Simulation summary

## In2SbAs (space group P-4m2)
PBEsol results
C44: 29.32 GPa
Poisson's ratio (Voigt–Reuss–Hill average): 0.300
empirical Vickers hardness estimate: 3.375 GPa
longitudinal wave speed c_L in a polycrystal: 3.724 km s⁻¹
transverse sound velocity v_t of the polycrystalline aggregate: 1.989 km s⁻¹
θ_D from the mean sound velocity: 209.8 K